Simulation summary

We ran r²SCAN+rVV10 on AlMe3 adsorbed on fluorinated monoclinic HfO2(001), with 7.6 bridging F per nm² (0.95 intact molecules per nm²) (remark: one of several forms of this termination; the surface is metastable, as it has a lower form) and found that its length of the shortest adsorbate-to-surface C-Hf bond is 2.45 angstrom, its length of the shortest adsorbate-to-surface Al-O bond is 1.85 angstrom, its largest Al-C bond length change, adsorbed minus free molecule is 0.165 angstrom and its largest C-H bond length change, adsorbed minus free molecule is 0.010 angstrom.